When an O atom (neighbours Ga at 1.94 Å (which has 5 O), In at 2.13 Å (6 O), In at 2.23 Å (6 O), In at 2.27 Å (6 O)) in amorphous In-Ga oxide (In:Ga = 2:1) (defect-free, quenched sample 3, 1 eV broadening, energy scale calibrated to ZnO's measured peak) is calculated with r2SCAN with half a core hole (remark: not checked against measurements; a learned potential made the glass), the σ_peak (O K-edge absorption, 1st of 2 peaks) is 1.32 Mb and the O K-edge XANES peak height (absolute cross section, 2nd of 2 peaks) is 0.68 Mb.
We ran HISS on interstitial H in a-InGaZnO4 cooled at a rate of 270 K ps⁻¹ (site-averaged, E_F at the CBM, relative to ½H2) (remark: a learned potential made the glass; not checked against measurements) and found that its E_form, charge state +1 is -0.43 eV.
We ran RPBE on rescaled r2SCAN geometries on the boron interstitial in tungsten (W) in Pm-3n (minimum-energy position, CN = 7 (B–W), via dissociation of B2H6 into dissolved B and free H2) (remark: the same calculation in r2SCAN missed its lab check on heats of solution) and found that its solution energy without ZPE correction is 1.88 eV and its dissolution energy with r2SCAN zero-point correction is 1.57 eV.
We ran RPBE//rev-vdW-DF2 on RhCl2 adsorbed on Al/Rh-terminated RhAl(110) precovered with 7.9 CH per nm² (1.01 nm² cell) (remark: the same calculation in rev-vdW-DF2 missed its lab check on clean surfaces; the surface itself rearranges; the search may have missed a lower arrangement of the layer) and found that its formation energy w.r.t. Rh(s) + HCl(g) + H2(g) is -2.31 eV and its change in E_ads with respect to the pristine surface (positive = less strongly bound) is -1.35 eV.
We ran ωB97M-V//r2SCAN+rVV10 on the reaction Si* + 4 iPrOH(g) → Si vacancy holding 4 H + Si(OiPr)4(g) at a top Si atom (originally bonded to 4 O) on amorphous SiO2 with 1.4 free OH per nm² (surface area of 1.45 nm² per cell) (remark: r2SCAN+rVV10 missed its lab check on which materials etch; a state may be metastable; another Si also takes a fifth neighbour, which the equation doesn't show; one patch of a glass that a learned potential made; the site is in a strained three-membered ring; the surface is metastable, as it has a lower form) and found that its energy of the overall reaction per atom removed is -2.64 eV.
When a carbon–lutetium defect pair (C_{O}–Lu_{Hf}) in monoclinic hafnium oxide (charge 0, spin 1/2, on the O site with 3 Hf at a mean 2.08 Å, about C1 symmetry, nucleus: Hf with 6 O at 2.07 to 2.27 Å and 1 C at 2.22 Å, 2.22 Å from the atom with the most spin) is calculated with r2SCAN on HSE06 geometries (remark: the isotropic part lacks core polarization), the A_iso(¹⁷⁷Hf) is -25.6 MHz and the axial part (A∥ − A_iso)/2 of the ¹⁷⁷Hf hyperfine tensor is 1.13 MHz.
We ran HSE on free-standing single layer of 1T-SnSe2 with one adsorbed potassium atom (remark: depends on the cell's size; not checked against measurements) and found that its binding energy of the free neutral atom to the sheet (positive if bound) is 2.63 eV.
When a Si atom (in C3H9Si; bonded to 3 C, and to 3 Re of the surface) of the adsorbed product of the step SiMe3(NMe2) → SiMe3* + NMe2* on clean (0001) surface of rhenium (0.95 nm⁻² coverage) is calculated with r2SCAN ΔSCF on r2SCAN+rVV10 geometries (remark: its lab check passed, but had no case like this; the product may have lower forms), the Si 2p3/2 core-level binding energy relative to E_F (calibrated against one experimental peak) is 99.82 eV.
When a short-circuited RuAl(110)/Hf0.5Zr0.5O2(001)/RuAl(110) capacitor with a ferroelectric Pca2_1 film (8 cation planes thick, ordered alloy, CsCl-type RuAl strained to fit the film, abrupt single-domain model, polarization counted from cubic fluorite, with 1/2 O added for each outermost cation at its top interface, polarized away from the top interface, at the interface that the polarization points toward) is calculated with r2SCAN+rVV10 (remark: not checked against measurements; the film reconstructed here), the interfacial separation (outermost film cations to first electrode plane) is 2.42 angstrom, the buckling of the interfacial electrode plane is 0.53 angstrom, the net charge of the nearer electrode half by Bader partitioning, normalised to interface area is 0.25 e/nm², the mean O Bader charge (outermost O sites of the film) is -1.37 e and the signed distance from the film's outermost cation plane to its outermost oxygen atom (outward positive) is 0.93 angstrom.
When gaseous GaMe2(hfac) (name: (hexafluoroacetylacetonato)dimethylgallium) is calculated with G0W0@ωB97X-D3(BJ)//ωB97X-D3(BJ), the negative of the energy of occupied level 1 relative to vacuum, counted from the highest, degenerate levels grouped is 9.8 eV.
We ran DD-PBE0 on r2SCAN geometries on an extra In atom in amorphous CaMgSi2O6 (charge +1, Fermi level at mid-gap, mean over cells' lowest sites) (remark: not checked against measurements; a learned potential made the glass) and found that its solution energy relative to a free In atom is -1.62 eV.
When the reaction Ni(CH2CHCH2)(Cp)* + H* → Ni(CH2CHCH2)* + CpH* on Al-terminated Ni2Al3(10-11) is calculated with harmonic transition-state theory on r2SCAN+rVV10//rev-vdW-DF2 (remark: the same calculation in rev-vdW-DF2 missed its lab check on barriers; the path may rise further; only an estimate, as no saddle converged), the log10 of the forward rate coefficient in s⁻¹ per surface site at 200 °C, for unit coverages of the reactants is 6.6, the log10 of the forward rate coefficient in s⁻¹ per surface site at 300 °C, for unit coverages of the reactants is 7.5, the log10 of the forward rate coefficient in s⁻¹ per surface site at 400 °C, for unit coverages of the reactants is 8.1 and the common logarithm of the rate constant of the back reaction in s⁻¹ per site, at 300 °C and unit coverages is -14.7.
When silver at the silicon position in zinc-blende Si0.5Ge0.5 (an ordered alloy, charge -1, spin 1, about C3v symmetry, nucleus: Si with 4 Ge at 2.37 to 2.41 Å, 3.9 Å from the atom with the most spin, mean of 3 alike) is calculated with DD-PBE0 on HSE06 geometries (remark: the ground state is unsure), the local spin population from Voronoi analysis is 0.015 electrons.
We ran r2SCAN+rVV10 on the band of the skeletal bend at C bonded to three C and Ru (mixed with the skeletal bend at CH bonded to two C and Ru; the 3rd highest in wavenumber of 4 such; 2 modes per cell) at the reacting site after the step Ru(EtCp)2 → C14H17Ru* + H* (Ru(EtCp)2 dissociates at a C-H bond of an ethyl's CH3) on Ir(111) with a (2×2) O adlayer at quarter-monolayer coverage in fcc hollows (in-plane cell area of 1.0 nm²) (remark: such values missed their lab check in r2SCAN+rVV10; the product may have lower forms) and found that its harmonic vibrational frequency (intensity-weighted average) is 598 cm⁻¹ and its harmonic vibrational frequency upon H-to-D isotopic substitution is 535 cm⁻¹.
We ran optB86b-vdW on r2SCAN geometries on vacancy-assisted beryllium migration in molybdenum monocarbide (MoC) in P-6m2 (substitutional on the Mo site, paired with V_Mo) (remark: not checked against measurements) and found that its binding energy of the solute–vacancy pair (positive values mean binding) is 0.41 eV.
We ran HSE06 on r2SCAN geometries on an O vacancy with one H 3.6 Å away (charge 0; as H on metal; the missing O was bonded to 1 In, 1 Ga and 2 Zn; the metals nearest to the vacant site are In at 2.0 Å, In at 2.0 Å, Zn at 2.1 Å, Ga at 2.6 Å and Zn at 3.3 Å) in amorphous phase of In-Ga-Zn-O with 1:1:2 cation stoichiometry (remark: not checked against measurements; a learned potential made the glass; it may ionize in a larger cell; this form is never the stable one in HSE06) and found that its standard deviation of the full EPR spectrum due to In, Ga and H hyperfine splittings is 273.6 mT, its standard deviation of the full EPR spectrum due to In, Ga and H hyperfine splittings excluding the largest-contributing nucleus is 154.5 mT and its spin delocalization (participation ratio, fraction of the ~160-atom cell) is 0.069.
We ran LAK with a full core hole on r2SCAN geometries on an O atom (neighbours In at 2.12 Å (which has 5 O), In at 2.12 Å (6 O), In at 2.18 Å (6 O), Zn at 2.32 Å (5 O)) in amorphous indium-zinc oxide (5:1 In:Zn) (quenched sample no. 7, free of defects, convolved with a 1 eV broadening function, energies calibrated on the observed peak of ZnO) (remark: such values missed their lab check; a learned potential made the glass) and found that its O K-edge absorption onset at a cross section of 0.25 Mb is 531.47 eV, its centroid energy of the O K-edge absorption spectrum between 528 and 548 eV is 538.22 eV, its O K-edge XAS peak position (1st of 4 peaks) is 533.7 eV, its E_peak (O K-edge XAS, 2nd of 4 peaks) is 538.7 eV, its energy of the 3rd of 4 absorption maxima at the oxygen K edge is 540.7 eV and its oxygen K-edge absorption peak energy (4th of 4 peaks) is 545.5 eV.
When manganese at the silicon position in zinc-blende silicon carbide (3C polytype, charge -2, spin 5/2, about Td symmetry, nucleus: Si with 4 C at 1.82 to 1.90 Å, 3.08 Å from the atom with the most spin, mean of 12 alike) is calculated with PBEsol on HSE06 geometries, the local spin population from Voronoi analysis is 0.031 electrons.
We ran rev-vdW-DF2//r2SCAN+rVV10 on the etch step *InCl2 + Cl2(g) → *InCl2-Cl + Cl (on 1 As and 1 In), where Cl is shared with In (Cl2 splitting its Cl-Cl bond; once the site has reacted with 2 Cl2) on clean (110) surface of In0.5Ga0.5As (surface area of 1.46 nm² per cell) (remark: not checked against measurements; a barrierless path may exist; a lower path may exist; a surface atom is also pulled from its site; the alloy is an ordered stand-in; the reacting atom has left the lattice; the saddle may be that of another motion) and found that its reverse barrier is 1.45 eV.
When the band of the Ru-C stretch of CH bonded to two C and Ru (mixed with the skeletal bend at CH bonded to two C and Ru; the lower in wavenumber of 2 such; one mode per cell) at the reacting site after the step Ru(chd)(CO)3 → Ru(chd)(CO)2* + CO (chd = 1,3-cyclohexadiene) on α-Al2O3(0001) (hydroxylated, bridging OH: 15.3 nm⁻²) (in-plane cell area of 1.4 nm²) is calculated with GGA-PBEsol (remark: such values missed their lab check in r2SCAN+rVV10; the product may have lower forms), the harmonic wavenumber is 388 cm⁻¹.
We ran ωB97X-D3(BJ) on the gas-phase reaction MoCp2 + cyclo[NHSiH2NHSiH2] → MoH(cyclo[NSiH2NHSiH2])Cp2 (second reactant: a molecular model of a silazane ring of two Si; surface modeled: silicon nitride) and found that its H–N distance in the product (broken bond) is 2.39 angstrom, its MBO(H···N) for the cleaved bond in the product is 0.00, its r(Mo–H) for the bond formed in the product is 1.66 angstrom, its Mayer's bond order for the new molybdenum-hydrogen bond in the reaction product is 0.82, its r(Mo–N) for the bond formed in the product is 2.08 angstrom and its Mayer's bond order for the new molybdenum-nitrogen bond in the reaction product is 0.72.
We ran HISS on N substituting for O near the a-HfO2/a-In2O3 interface (2.3 Å into the a-In2O3 from interface 1) (remark: one site in one model; a metastable level in HSE06; includes a wider rearrangement of the stack; an unsure charge correction; its depth differs with its charge; the same calculation in HSE06 missed its lab check) and found that its defect level (+7/+6) above E_V of a-In2O3 is 1.72 eV.
When the cleavage of the Si–N bond by aqueous H2PO4⁻ in the Si(CH3)2(NH2)-NHSiH3 cluster model of SiCN (associative pathway, 3 additional explicit waters, etchant concentration 1 mol/L) is calculated with PBE0-D3(BJ)/SMD//B3LYP-D4 (remark: this method missed its lab check), the relative Gibbs energy of the post-reaction complex (25 °C, separated reactants as zero) is -20.9 kJ/mol.
When a single Pd-for-Co substitution 0.1 Å under the mixed Co–Si termination of CoSi(100) is calculated with RPBE on rescaled rev-vdW-DF2 geometries (remark: the same calculation in rev-vdW-DF2 missed its lab check on pure metals; the clean slab may be magnetic), the E_sub (Pd from Pd(s), Co to FM Co(s)) is -0.61 eV.